Computed values

intermetallic Mo6AlSn [No. 200]; r2SCAN; volume-specific absorption cross-section σ_abs/V of a small sphere in H₂O (400–700 nm) 9.4 μm²/μm³; volume-specific absorption cross-section σ_abs/V of a small sphere in H₂O (700–1350 nm) 3.8 μm²/μm³